Calculated properties

Heusler Pd2InMg / r²SCAN / electron-phonon coupling constant λ: 0.323 / electron mean free path (EMFP) at 300 K: 16.62 nm
SnSi7 (#38), uniaxially strained by +1.5% along [001] / r²SCAN (remark: without LO-TO splitting) / ω_max(Γ): 492 cm-1
BaSnZr2O6 (Imm2) / r²SCAN / ΔHf: -3.1 eV atom⁻¹
NbV3Ni8 (#71), biaxially strained by +1% in the (001) plane, cell otherwise fixed / HSE06 / density of states within about 0.4 eV of the Fermi energy: 0.370 states/eV per atom / strain energy Es: 3.883 meV/atom / average in-plane stress (σxx + σyy)/2 (tensile > 0): 5.184 GPa
Ta10MoW (#12), (001) in-plane biaxial strain of -1.5% / r²SCAN / lattice parameter along the a axis: 5.624 Å / unit-cell edge length b: 9.085 Å / c-axis lattice parameter: 8.618 Å / crystallographic density Dx: 16.64 g/cc / mean nearest-neighbor separation: 2.786 Å / minimum first-shell coordination distance d_min of Mo: 2.761 Å
Mg2SeTe (#123) / LDA / directionally averaged hole effective mass (harmonic mean): 0.326 m_0
LiBiOSe (#129), (001) in-plane biaxial strain of -1.5% / PBEsol / strain energy Es: 3.832 meV/atom / average in-plane stress (σxx + σyy)/2 (tensile > 0): -2.393 GPa
Sc2AsSe (#123) / PET-OMAD-S (machine-learned potential) / bulk modulus K: 92 GPa